compound & symmetry & system & theory & result \\
\hline
In$_8$Te$_3$Se$_3$S$_2$ & #156 & - & PBE+D3(BJ) & lattice constant a 4.109 Å; lattice constant c 33.72 Å; density 5.396 g/cm³; mean distance to the nearest neighbour 2.704 Å; shortest distance from S to its first shell of neighbours 2.592 Å; longest distance from S to its first shell of neighbours 2.594 Å \\
Cs$_2$SnGeI$_6$ & #83 & -1% strain applied along the [001] axis & PBE & lattice constant a 8.621 Å; lattice constant c 6.184 Å; density 4.403 g/cm³; mean distance to the nearest neighbour 3.237 Å; shortest distance from Ge to its first shell of neighbours 3.003 Å; longest distance from Ge to its first shell of neighbours 3.092 Å \\
Ga$_8$P$_3$As$_2$Sb$_3$ & #6 & (100) biaxial strain, ε = +1.2% & PBE & lattice constant a 7.110 Å; lattice constant b 8.352 Å; lattice constant c 7.234 Å; density 4.788 g/cm³; mean distance to the nearest neighbour 2.484 Å; shortest distance from Sb to its first shell of neighbours 2.607 Å \\
Rb2HfClI5 & I4mm & at 2 GPa & PBE & lattice constant a 8.001 Å; lattice constant c 10.68 Å; density 4.951 g/cm³; mean distance to the nearest neighbour 2.973 Å; mean distance from the Hf site to its first shell of neighbours 2.405 Å \\
La$_2$AuCoSb$_4$ & #115 & (001) biaxial strain, ε = +1.5% & LDA & lattice constant a 4.405 Å; lattice constant c 9.991 Å; density 8.742 g/cm³; mean distance to the nearest neighbour 2.935 Å; shortest distance from Sb to its first shell of neighbours 2.686 Å; longest distance from Sb to its first shell of neighbours 3.348 Å \\
Li$_2$CoMn$_3$O$_8$ & #160 & (0001) biaxial strain, ε = -1% & PBEsol & lattice constant a 5.634 Å; lattice constant c 14.21 Å; density 4.662 g/cm³; mean distance to the nearest neighbour 1.878 Å; shortest distance from Co to its first shell of neighbours 1.865 Å; longest distance from Co to its first shell of neighbours 1.941 Å \\
Sr$_2$HfTiO$_6$ & #123 & - & PBEsol & lattice constant a 5.640 Å; lattice constant c 4.019 Å; density 6.463 g/cm³; mean distance to the nearest neighbour 2.137 Å; shortest distance from Hf to its first shell of neighbours 2.009 Å; longest distance from Hf to its first shell of neighbours 2.047 Å \\
La$_2$Mn$_3$Ir$_3$Ge$_4$ & #10 & - & PBEsol & lattice constant a 5.464 Å; lattice constant b 7.674 Å; lattice constant c 5.492 Å; density 10.78 g/cm³; mean distance to the nearest neighbour 2.590 Å; β of the conventional cell 118.8 ° \\
MoReS$_3$Se & - & two-dimensional crystal, uniaxial Δa/a$_0$ = +1.5%, with a the shortest lattice vector & PBEsol & lattice constant a 3.156 Å; lattice constant b 5.518 Å; mean distance to the nearest neighbour 2.399 Å; height between the outermost atoms 3.288 Å; shortest distance from Se to its first shell of neighbours 2.534 Å; longest distance from Se to its first shell of neighbours 2.562 Å \\
ScInN2 & P3m1 & -0.75% biaxial strain in the (0001) plane & PBEsol & lattice constant a 3.509 Å; lattice constant c 5.514 Å; density 5.303 g/cm³; mean distance to the nearest neighbour 2.107 Å; shortest distance from N to its first shell of neighbours 2.092 Å; longest distance from N to its first shell of neighbours 2.175 Å \\
GaAl$_3$Sb$_4$ & #160 & (0001) biaxial strain, ε = +0.75% & PBE & lattice constant a 4.438 Å; lattice constant c 42.97 Å; density 4.334 g/cm³; mean distance to the nearest neighbour 2.699 Å; shortest distance from Ga to its first shell of neighbours 2.694 Å; longest distance from Ga to its first shell of neighbours 2.710 Å \\
Ti2HgN2 & P4mm & at 5 GPa & PBEsol & lattice constant a 3.847 Å; lattice constant c 5.130 Å; density 7.092 g/cm³; mean distance to the nearest neighbour 2.024 Å; shortest distance from Hg to its first shell of neighbours 2.221 Å; longest distance from Hg to its first shell of neighbours 2.221 Å \\